{"compound": "InSiTe3", "space_group": "P-31m", "system": "ultrathin sheet, 2-layer stack", "method": "r2SCAN+D3(BJ)", "hole mass (harmonic mean over directions) [m_e]": 0.325}
{"compound": "MnCo3Fe6Ni6", "space_group": "I4mm", "method": "DFT-HSE06", "remark": "doubtful: it includes the strain energy of another functional's geometry", "energy of formation [eV/atom]": -0.1}
{"compound": "Cs4SeSO6", "space_group": "P3m1", "method": "r2SCAN+D3(BJ)", "remark": "doubtful: it includes the strain energy of another functional's geometry", "energy of mixing from Cs2SO3 and Cs2SeO3 in the P-3m1 structure [meV/atom]": 0.953}
{"compound": "TaPt", "system": "slab model of the (110) surface, t_film ≈ 9 Å, surface ∥ parent {11-22}_hex, Ni replacing the outermost Pt", "method": "DFT-r2SCAN", "work function [eV]": 4.3}
{"compound": "Ag11AuSn4", "space_group": "Pm", "system": "large pair separation", "method": "SevenNet-0 (machine-learned potential)", "interaction energy of the pair (negative for attraction) [eV]": -0.005}
{"compound": "SrCuSn2", "space_group": "Cmcm", "system": "(001) surface, 6.8 Å film", "method": "SOGGA", "remark": "doubtful: it includes the strain energy of another functional's geometry", "surface energy [J/m2]": 0.9}
{"compound": "Ta5Ge", "space_group": "Cmmm", "method": "DFT-r2SCAN", "density of states within about 0.4 eV of the Fermi level [states/eV per atom]": 0.734}
{"compound": "LaPd4Sn6", "space_group": "I-42m", "method": "DFT-PBEsol", "volume [Å³/atom]": 22}
{"compound": "YSc5P6", "space_group": "C2/m", "system": "(010) surface, 11.3 Å film", "method": "DFT-PBEsol", "work function [eV]": 4.3}
{"compound": "FeF2 (iron difluoride)", "system": "slab model of the (001) surface, about 10 Å thick, with chlorine in place of the outermost fluorine", "method": "DFT-HSE06", "remark": "doubtful: the result may owe much to the strain of another method's geometry", "electron affinity [eV]": 3.7}
{"compound": "RbVOI4", "space_group": "C2/m", "method": "PBEsol+DMFT", "largest lasting moment of a d shell in the paramagnet [μB]": 1.363, "largest instantaneous moment of a d shell [μB]": 2.006, "mass enhancement of the quasiparticles": 1.375}
{"compound": "Sr2Ni4Mg3Zn3", "space_group": "Cmmm", "method": "BLYP", "volume [Å³/atom]": 20}
{"compound": "NbCuTe2", "space_group": "P21/m", "system": "(010) surface, 5.7 Å film", "method": "DFT-HSE06", "calculated smallest direct gap [eV]": 1.013}
{"compound": "LiLuTe2", "space_group": "R-3m", "method": "PET-OMAD-S (machine-learned potential)", "elastic constant C44 [GPa]": 20.99, "Poisson's ratio (Hill average)": 0.272, "longitudinal speed of sound in a polycrystal [km/s]": 2.913, "transverse speed of sound in a polycrystal [km/s]": 1.631, "elastic Debye temperature [K]": 180.8}
{"compound": "Ti3NbRu4", "space_group": "P4/mmm", "system": "neutral B interstitial defect, 32-atom simulation cell, with respect to the elemental phases", "method": "PET-OMat-S (machine-learned potential)", "defect formation energy [eV]": 0.6}
{"compound": "CsBr", "space_group": "P63/mmc", "system": "(10-10) surface, 12.9 Å film", "method": "DFT-HSE06", "surface energy [J/m2]": 0.1}